PET-OMat-S (machine-learned potential) run on Co₃Pd₃Ni (R3m, no. 160) finished: min. optical phonon freq. at Γ (imag. as negative) = 49.34 1/cm
vdW-DF2 run on CuTa₂O₆ (copper(II) tantalate) (Imm2, no. 44), Ti_Ta, 1 of 8 replaced (remark: doubtful: it includes the strain energy of another functional's geometry) finished: substitution energy E_sub = 1.64 eV
PET-OMAD-S (machine-learned potential) run on Sc₃AgAl₃Ge₂ (P31m, no. 157), neutral Al_Sc, 27-site supercell, all Δμ = 0 relative to the elemental phases finished: E_f = 2.01 eV
SOGGA run on TaNbWVS8 (Pmm2) (remark: doubtful) finished: magnetization M = 0.12 μB/atom
HISS run on BaZnBiSb (I4/mmm, no. 139), (100) surface, 6.8 Å slab finished: D(E) averaged from about 0.2 eV below to about 0.2 eV above EF = 0.377 states/eV per atom
SCAN+rVV10 run on SrPtO₃ (R3̄, no. 148), (112̄0) surface, 11.1 Å slab (remark: doubtful: it includes the strain energy of another functional's geometry) finished: surface energy γ = 1.25 J m-2
optB86b-vdW run on Sn₃S₄Se₂, neutral S_Se in a sheet, 36 atoms per supercell (remark: doubtful) finished: valence band maximum below the vacuum level = 6.51 eV
HSE06 run on Sc₃Au₂CuZn₃ (P6̄2m, no. 189), (101̄0) surface, 12.2 Å slab (remark: doubtful: it includes the strain energy of another functional's geometry) finished: surface energy γ = 1.59 J m-2
r²SCAN run on Zr₃InCN (P3̄m1, no. 164), neutral V_N, 36 atoms per supercell finished: D(E) averaged from about 0.4 eV below to about 0.4 eV above EF = 0.362 states/eV per atom
PBEsol run on Sc₂TiPt₉ (P4/mmm, no. 123), neutral V_Pt (site 2 of 4), 24-site supercell, all Δμ = 0 relative to the elemental phases finished: E_f = 2.00 eV
r²SCAN run on Sr4Mg3Ag (P4/mmm), (110) surface, 5.7 Å film (remark: doubtful) finished: D(E) averaged from about 0.2 eV below to about 0.2 eV above EF = 0.986 states/eV per atom
r²SCAN run on pyrite-type lead dioxide, (001) surface, 8.1 Å slab finished: calculated band-gap energy = 0.63 eV [experiment: bulk PbO2 (β, P42/mnm): optical gap = 1.7 eV]
HSE06 run on RhNiAl2, (110) film, about 12 Å thick finished: D(E) averaged from about 0.2 eV below to about 0.2 eV above EF = 0.365 states/eV per atom
MS-B86bl run on HfNb₆Mo₂, (001) slab, ~9 Å thick, indexed on the ordered crystal's axes, outermost Nb replaced by Ta finished: WF = 3.58 eV
PBEsol run on TaCuGa2 (P4/mmm), Hf substituting for Ta, 1 in 8 finished: substitution energy E_sub = -0.91 eV
HSEsol run on HfTe₃ (hafnium tritelluride) (P2₁/m, no. 11), Sn_Hf, doped with 25% tin finished: D(E) averaged from about 0.4 eV below to about 0.4 eV above EF = 0.370 states/eV per atom